First-principles data

At the r²SCAN level, an In atom (bonded to 6 O at 2.13 to 2.37 Å) in amorphous In-Ga-Zn oxide (In:Ga:Zn = 5:1:3) (defect-free, quenched sample 1) (remark: such values missed their lab check, which had only other elements; a learned potential made the glass) shows a quadrupole coupling C_Q of ¹¹⁵In of 188 MHz and a field-gradient asymmetry η of 0.85.